Computed values

According to rev-vdW-DF2, Ge in place of one Si atom 0.7 Å below the Si/Ti-terminated TiSi(210) surface (axes b < c < a) has a z(Ge) − z(top atoms of clean surface) of -0.50 Å, a Ge offset from the lattice site of 0.17 Å, a shortest Ge–Si distance of 2.42 Å, a shortest Ge–Ti distance of 2.52 Å, a net Bader charge of Ge of -1.02 e and a maximum displacement of the host atoms of 0.05 Å.